First-principles data

## clean Si(001)-(2×1) under +1.5% biaxial strain, reaction BH3(g) → BH2* + H* (dissociative adsorption) at the two atoms of one dimer (bare Si and bare Si), 2.44 nm² cell
r2SCAN+rVV10 results
transition-state interatomic distance of the B–Si bond made in the reaction: 1.97 Å
transition-state interatomic distance of the H–Si bond made in the reaction: 1.52 Å
d(B–H) at the TS (bond cleaved): 1.93 Å
lower-bound estimate of the transition structure's imaginary frequency: 272 cm-1

## organosilicate glass (SiCOH) with CH3/Si = 1 (Si22C22O33H66 model), reaction Si-CH3 + HF → Si-F + CH4 of one molecule with one Si-CH3 bond, at one 1.84 Å bond picked as typical, with the attacked Si bonded to 3 O and 1 C, and the leaving C to 3 H and 1 Si at angles of 110°, 111° and 112° to the bond
transition-state theory on r2SCAN+rVV10 results
remark: not checked against measurements; the glass is a bond-switching model; no tunnelling or back reaction
log10 of the pre-exponential factor in s⁻¹ at 25 °C, including the zero-point contribution: 13.7
log10 of the rate constant in s⁻¹ from the pre-reaction complex at 400 °C: -1.5
base-10 logarithm of the per-bond reaction rate in s⁻¹ under equilibrium with the gas phase (p = 1 bar, T = 400 °C): -4.7
log10 of the pre-exponential factor in s⁻¹ at 400 °C, including the zero-point contribution: 12.8
log10 of the rate constant in s⁻¹ from the pre-reaction complex at 900 °C: 4.3
base-10 logarithm of the per-bond reaction rate in s⁻¹ under equilibrium with the gas phase (p = 1 bar, T = 900 °C): -0.3

## fluorite-type CoSi2 in Fm-3m, O migration by the interstitial mechanism, path: the lowest for long-range travel
RPBE results
remark: not checked against measurements
lowest principal value of the elastic dipole difference, saddle point minus orientation-averaged ground state (positive = expansive): -3.9 eV
intermediate principal component of the activation elastic dipole, saddle point minus orientation-averaged ground state (positive if it expands the crystal): -1.6 eV
largest eigenvalue of ΔP_ij = P_ij(saddle) − ⟨P_ij(ground state)⟩ averaged over orientations (positive for lattice expansion): 5.9 eV

## uncovered W(110) vs. NH2/NH-terminated amorphous Si3N4 (4.3 and 4.3 per nm² respectively), initial uptake of MoCl5 after the inhibitor bis(dimethylamino)dimethylsilane (100 Pa; a layer with a one-molecule gap in each cell wherever it stays), precursor at 10 Pa
transition-state theory on r2SCAN+rVV10 (no better than guessing on published processes) results
remark: this method missed its lab check on sticking probabilities; first steps on ideal surfaces, not a film's selectivity; one patch of a glass that a learned potential made; the slab has a lower form; this approach missed its lab check on selectivity; uptake on Si3N4 may be too high; uptake on W(110) may be too high
log10 of the uptake rate ratio of W(110) to Si3N4 at 250 °C: 0.0
log10 of the uptake rate ratio of W(110) to Si3N4 at 400 °C: 0.1

## amorphous Al2O3 with 7.2 OH per nm², surface O atom (bonded to H and 2 Al, and to Ti of the adsorbate; donating an H bond to O; 1.4 Å below the adsorbate-free surface's top heavy atom) beside intact adsorbed TiF4, coverage 0.90 per nm²
HSE06 ΔSCF on r2SCAN+rVV10 geometries results
remark: its lab check passed, but had no case like this; one small patch, and a learned potential made the glass; the surface is metastable, as it has a lower form; partly dissociated, with a bond stretched by over 18%; a bond of the surface opens
oxygen 1s ionisation energy referred to the adsorbate-free surface's vacuum level after calibration against a single measured line: 537.21 eV
O 1s binding energy shift relative to the substrate peak: 1.22 eV

## B4C in Cm, O on C's site, on the 2a site with 4 B neighbours at a mean 1.56 Å
r2SCAN with HSE06 band edges results
remark: such peaks were too low in GaN
PL peak position for radiative electron capture by the +2 charge state: 2.21 eV

## β-Si3N4, silicon-oxygen pair (Si_N–O_N), charge -2, on the N site with 3 Si at 1.73 to 1.74 Å
r2SCAN meta-GGA results
remark: such values missed their lab check; the frozen core may make Si's shifts 10 to 20% too large
initial-state Si 2p core-level binding energy shift relative to the pristine crystal for an atom 3.3 Å from the defect center: -0.68 eV
initial-state Si 2p core-level binding energy shift relative to the pristine crystal for an atom 3.5 Å from the defect center: -1.09 eV

## Mg in place of one Pd atom in the top plane of the Pd(100) surface
RPBE on rescaled rev-vdW-DF2 geometries results
remark: the same calculation in rev-vdW-DF2 missed its lab check on pure metals
energy to replace one palladium atom with magnesium using the elemental solids as reservoirs: -1.90 eV
segregation energy relative to the equivalent site 3.9 Å below the surface (negative if this site is favored): 0.22 eV

## amorphous InGaZnO4 with 6.9 OH per nm², reaction O-[C3H9Si]* + Hf(NMe2)4 → O-Hf(NMe2)3* + [C3H9Si]NMe2 (Hf(NMe2)4 = tetrakis(dimethylamido)hafnium) at a full inhibitor layer of (dimethylamino)trimethylsilane (bound by SiMe3(NMe2) + H* → SiC3H9* + C2H7N; 3.4 per nm²), less one molecule per cell,, 1.16 nm² cell
r2SCAN+rVV10 results
remark: one patch of a glass that a learned potential made; the slab has a lower form
interatomic distance between the reacting silicon and nitrogen atoms at the transition state: 1.89 Å
interatomic distance between the reacting hafnium and oxygen atoms at the transition state: 2.28 Å
interatomic distance between the reacting silicon and oxygen atoms at the transition state: 2.01 Å
interatomic distance between the reacting hafnium and nitrogen atoms at the transition state: 2.37 Å

## interstitial chlorine in amorphous indium gallium oxide (In:Ga = 3:1), at a site where it rests at charge -1 as a chloride ion, with Cl bonded to In at 2.54 Å, In at 2.60 Å, In at 2.90 Å, Fermi level at the conduction band minimum, against ½Cl2
HSE06 (relaxed in HSE06) results
remark: a learned potential made the glass; not checked against measurements; one site in one model
defect formation energy E^f[X^q] for q = -1: 0.31 eV

## the 180° domain wall on (100) in polar orthorhombic (Pca21) ZrO2, with the tetragonal pattern kept and the polar layers shifted by half a cell, strained across the polar axis by -1.5% along a and 0% along b
HSE06 on r2SCAN+rVV10 geometries results
remark: not checked against measurements
computed bandgap energy (of a single domain, on the supercell's k-mesh): 5.55 eV
computed bandgap energy (with the walls, on the supercell's k-mesh): 5.54 eV
valence band maximum relative to that of a single domain: 0.01 eV
conduction-band edge shift relative to a single domain: 0.01 eV

## clean (110) surface of molybdenum, F atom (in F3W; bonded to W) of the adsorbed product of the step WF4* → WF3* + F* (earlier: WF6 dissociates at its bond to F, then the fragment gives F to the face), coverage 0.89 per nm²
r2SCAN+rVV10 results
remark: the product may have lower forms
r(F-W): 1.90 Å
vertical offset Δz from the highest non-H atom of the pre-adsorption surface: 3.9 Å